First-principles data

Calculations on In4NP2Sb (P3m1) with HSE06 yield a C33 of 133.6 GPa, a C44 of 24.60 GPa, a ν (Hill average) of 0.316, a Vickers hardness (empirical model) of 4.183 GPa, a polycrystalline longitudinal sound velocity of 4.346 km/s and a transverse elastic wave velocity in the polycrystal of 2.253 km/s. With r²SCAN+rVV10, we obtain for MoCu3 (Pmmm) (remark: doubtful) a N(E) within ~0.2 eV of EF of 0.579 states/eV per atom. With r2SCAN, we obtain for MgCdZn3S5 (R3m) (+1% biaxial strain in the (0001) plane) a strain component in the direction normal to (0001) of -0.674 %. Calculations on monoclinic TiCr5 (C2/m, no. 12) with MACE-MPA-0 (machine-learned potential) yield a Hill-averaged shear modulus GH of 71.39 GPa, a VRH-averaged elastic modulus E of 190.1 GPa, a ν (Hill average) of 0.331, a polycrystalline longitudinal sound velocity of 6.425 km/s, a transverse elastic wave velocity in the polycrystal of 3.227 km/s and an elastic Debye temperature θD of 465.2 K. With r2SCAN, we obtain for trigonal Cu3Al3SeS5 (P31m, no. 157) an atomic volume of 19.0 Å^3/atom. With PBEsol, we obtain for tetragonal Zr4AgZn3 (P4/mmm, no. 123) a compression modulus of 118 GPa. With HSE12, we obtain for cubic WPdNi4 (F-43m, no. 216) an atomic volume of 11.6 Å^3/atom. With r2SCAN, we obtain for cubic Ba2CdH6 (Fm-3m, no. 225) a unit cell dimension a of 8.173 angstrom, a crystallographic density Dx of 4.783 g/cm³ and a mean nearest-neighbour (NN) spacing of 2.191 angstrom. With HISS, we obtain for Na3PoF (Pm-3m) a calculated band gap Eg of 2.63 eV. Calculations on W3NbRh2 (Fmm2) with HSE06 yield a ΔEf of 0.04 eV atom⁻¹. With HSE06, we obtain for V2Ni3 (I4/mmm) (remark: without LO-TO splitting) a highest phonon wavenumber at q = 0 (without LO–TO splitting) of 309 cm-1. With HSE06, we obtain for trigonal GaWCN (P3m1, no. 156) a N(E) within ~0.2 eV of EF of 0.191 states/eV per atom and a ⟨vF⟩ of 5.683 10⁵ m/s. Calculations on Li2GeSe2Te (Imm2) (-1.5% biaxial strain in the (001) plane) with r2SCAN yield an atomic volume of 25.5 Å^3/atom. Measurements on MnO2 (β, P42/mnm) find a band gap of 0.26 eV. With LAK, we obtain for CdI2-type manganese dioxide a calculated band gap Eg of 2.11 eV. With HSE06, we obtain for cubic Zr3InC (Pm-3m, no. 221) a ΔEf of -0.66 eV atom⁻¹. Calculations on orthorhombic Ga3PSb2 (Pmm2, no. 25) with r2SCAN (remark: without LO-TO splitting) yield a highest phonon wavenumber at q = 0 (without LO–TO splitting) of 343 cm-1.